Simulation summary

Al4Zr3C6 (R-3m); PBEsol; a-axis lattice constant: 3.326 Å; lattice constant c: 48.92 Å